Calculated properties

We ran r²SCAN+rVV10 shifted to the HSE06 gap on monoclinic C9H11ClN6O2 [P21] and found that its onset of direct absorption at 1 per μm is 3.55 eV, its theoretical onset above band gap is 0.03 eV, its onset of direct absorption at 10 per μm is 3.55 eV, its direct absorption at 589 nm is 0.00 per μm and its efficiency of an ideal solar cell 0.5 μm thick by direct absorption is 1.1 %. We ran r²SCAN shifted to the HSE06 gap on rhombohedral KSn2As3O12 [R-3c] and found that its onset of direct absorption at 1 per μm is 5.24 eV, its theoretical onset above band gap is 1.07 eV, its onset of direct absorption at 10 per μm is 5.84 eV, its direct absorption at 589 nm is 0.00 per μm and its efficiency of an ideal solar cell 0.5 μm thick by direct absorption is 0.0 %. When triclinic C8H11NO2S [P-1] is calculated with r²SCAN+rVV10 shifted to the HSE06 gap, the onset of direct absorption at 1 per μm is 5.16 eV, the theoretical onset above band gap is 0.12 eV, the onset of direct absorption at 10 per μm is 5.28 eV, the direct absorption at 589 nm is 0.00 per μm and the efficiency of an ideal solar cell 0.5 μm thick by direct absorption is 0.0 %. When monoclinic C2H6NaO3PSe [P21/c] is calculated with r²SCAN+rVV10 shifted to the HSE06 gap, the onset of direct absorption at 1 per μm is 5.36 eV, the theoretical onset above band gap is 0.20 eV, the onset of direct absorption at 10 per μm is 6.62 eV, the direct absorption at 589 nm is 0.00 per μm and the efficiency of an ideal solar cell 0.5 μm thick by direct absorption is 0.0 %. We ran r²SCAN shifted to the HSE06 gap on monoclinic Na2GeS3 [P21/c] and found that its onset of direct absorption at 1 per μm is 3.71 eV, its theoretical onset above band gap is 0.06 eV, its onset of direct absorption at 10 per μm is 4.13 eV, its direct absorption at 589 nm is 0.00 per μm and its efficiency of an ideal solar cell 0.5 μm thick by direct absorption is 0.5 %. We ran r²SCAN+rVV10 shifted to the HSE06 gap on triclinic C5H5AgClN5O4 [P-1] and found that its onset of direct absorption at 1 per μm is 4.30 eV, its theoretical onset above band gap is 0.00 eV, its onset of direct absorption at 10 per μm is 4.59 eV, its direct absorption at 589 nm is 0.00 per μm and its efficiency of an ideal solar cell 0.5 μm thick by direct absorption is 0.0 %. When trigonal Cs3HBr2 [P-3m1] is calculated with r²SCAN+rVV10 shifted to the HSE06 gap, the onset of direct absorption at 1 per μm is 4.34 eV, the theoretical onset above band gap is 0.26 eV, the onset of direct absorption at 10 per μm is 4.79 eV, the direct absorption at 589 nm is 0.00 per μm and the efficiency of an ideal solar cell 0.5 μm thick by direct absorption is 0.0 %. We ran r²SCAN shifted to the HSE06 gap on triclinic W2CuSrO8 [P-1] and found that its onset of direct absorption at 1 per μm is 3.77 eV, its theoretical onset above band gap is 0.12 eV, its onset of direct absorption at 10 per μm is 3.77 eV, its direct absorption at 589 nm is 0.00 per μm and its efficiency of an ideal solar cell 0.5 μm thick by direct absorption is 0.3 %. We ran r²SCAN+rVV10 shifted to the HSE06 gap on triclinic C8H9NO2S [P-1] and found that its onset of direct absorption at 1 per μm is 4.30 eV, its theoretical onset above band gap is 0.11 eV, its onset of direct absorption at 10 per μm is 4.55 eV, its direct absorption at 589 nm is 0.00 per μm and its efficiency of an ideal solar cell 0.5 μm thick by direct absorption is 0.0 %. When monoclinic C3H5N7O2 [Cc] is calculated with r²SCAN+rVV10 shifted to the HSE06 gap, the onset of direct absorption at 1 per μm is 4.45 eV, the theoretical onset above band gap is 0.29 eV, the onset of direct absorption at 10 per μm is 4.51 eV, the direct absorption at 589 nm is 0.00 per μm and the efficiency of an ideal solar cell 0.5 μm thick by direct absorption is 0.0 %. We ran r²SCAN shifted to the HSE06 gap+SOC on trigonal BaPoTeO6 [P312] and found that its onset of direct absorption at 1 per μm is 3.54 eV, its theoretical onset above band gap is 0.08 eV, its onset of direct absorption at 10 per μm is 3.74 eV, its direct absorption at 589 nm is 0.00 per μm and its efficiency of an ideal solar cell 0.5 μm thick by direct absorption is 1.0 %. When Sr3TeO6 [R-3] is calculated with r²SCAN shifted to the HSE06 gap, the onset of direct absorption at 1 per μm is 5.17 eV, the theoretical onset above band gap is 0.62 eV, the onset of direct absorption at 10 per μm is 5.73 eV, the direct absorption at 589 nm is 0.00 per μm and the efficiency of an ideal solar cell 0.5 μm thick by direct absorption is 0.0 %. We ran r²SCAN+rVV10 shifted to the HSE06 gap on monoclinic CsBSe2 [C2/c] and found that its onset of direct absorption at 1 per μm is 3.82 eV, its theoretical onset above band gap is 0.54 eV, its onset of direct absorption at 10 per μm is 4.85 eV, its direct absorption at 589 nm is 0.00 per μm and its efficiency of an ideal solar cell 0.5 μm thick by direct absorption is 0.4 %. When rhombohedral NbBiBa2O6 [R-3] is calculated with r²SCAN shifted to the HSE06 gap, the onset of direct absorption at 1 per μm is 3.20 eV, the theoretical onset above band gap is 0.05 eV, the onset of direct absorption at 10 per μm is 3.79 eV, the direct absorption at 589 nm is 0.00 per μm and the efficiency of an ideal solar cell 0.5 μm thick by direct absorption is 2.7 %. We ran r²SCAN shifted to the HSE06 gap on trigonal Ag2TiF6 (silver hexafluorotitanate) [P-31m] and found that its onset of direct absorption at 1 per μm is 4.62 eV, its theoretical onset above band gap is 0.12 eV, its onset of direct absorption at 10 per μm is 4.67 eV, its direct absorption at 589 nm is 0.00 per μm and its efficiency of an ideal solar cell 0.5 μm thick by direct absorption is 0.0 %. We ran r²SCAN+U shifted to the HSE06 gap on trigonal FeCmTeO6 [P-31c] and found that its onset of direct absorption at 1 per μm is 3.88 eV, its theoretical onset above band gap is 0.30 eV, its onset of direct absorption at 10 per μm is 4.13 eV, its direct absorption at 589 nm is 0.00 per μm and its efficiency of an ideal solar cell 0.5 μm thick by direct absorption is 0.2 %.